Simulation summary

compound & space group & case & method & remark & result & measured \\
\hline
B35 iron monogermanide & - & ε_[1$\bar{1}$00] = -1.2%, uniaxial & PBEsol & - & electronic density of states near the Fermi level (within about 0.2 eV) 0.766 states/eV per atom; spin polarisation in the vicinity of the Fermi level -56.63 %; maximum site-projected spin moment 1.442 μ_B; energy difference ΔE with respect to the unstrained lattice 1.365 meV atom⁻¹; stress along the uniaxial loading direction (positive for tension) -2.718 GPa & unstrained FeGe (hexagonal, P6/mmm): ordered moment 1.7 μB (for Fe, neutron diffraction) \\
Pt$_2$Al & Fm$\bar{3}$m, no. 225 & constrained to the Au$_2$Al lattice & HSE06 & - & electronic density of states near the Fermi level (within about 0.2 eV) 0.206 states/eV per atom; avg. Fermi velocity v$_F$ 12.75 10⁵ m/s & - \\
Zr3TaN & Pm-3m & - & SCAN & - & electronic density of states near the Fermi level (within about 0.2 eV) 0.596 states/eV per atom & - \\
Hf$_3$TiCN$_3$ & Pmmm, no. 47 & - & MS0 & - & electronic density of states near the Fermi level (within about 0.2 eV) 0.347 states/eV per atom & - \\
PdMn$_8$ & I4/mmm, no. 139 & - & HSE06 & - & electronic density of states near the Fermi level (within about 0.2 eV) 0.752 states/eV per atom & - \\
CdY$_3$C & Pm$\bar{3}$m, no. 221 & - & LDA & doubtful: the average over energy may be far from the value at the Fermi level itself, and can even change the other way & electronic density of states near the Fermi level (within about 0.2 eV) 1.406 states/eV per atom & - \\
Y$_2$Pt$_3$PdGa$_2$ & P3m1, no. 156 & - & rev-vdW-DF2 & - & electronic density of states near the Fermi level (within about 0.2 eV) 0.498 states/eV per atom & - \\
CsCl-type nickel monoaluminide & - & - & WC & - & electronic density of states near the Fermi level (within about 0.2 eV) 0.415 states/eV per atom; avg. Fermi velocity v$_F$ 6.993 10⁵ m/s & - \\
AgAuSn$_8$ & C222, no. 21 & - & HSE06 & - & electronic density of states near the Fermi level (within about 0.2 eV) 0.406 states/eV per atom & - \\
YHfAu$_2$Ge$_2$ & P$\bar{3}$m1, no. 164 & - & HSE06 & - & electronic density of states near the Fermi level (within about 0.2 eV) 0.459 states/eV per atom & - \\
In$_2$BNP$_2$ & Cm, no. 8 & ε_[001] = -0.75%, uniaxial & AM05 & - & electronic density of states near the Fermi level (within about 0.2 eV) 0.045 states/eV per atom & - \\
hafnium digermanide & Fddd, no. 70 & constrained to the TiGe$_2$ lattice & PBEsol & - & electronic density of states near the Fermi level (within about 0.2 eV) 0.284 states/eV per atom; ħω_p (directional average) 5.963 eV; directionally averaged resistivity–mean free path product 12.50 10⁻¹⁶ Ω m² & - \\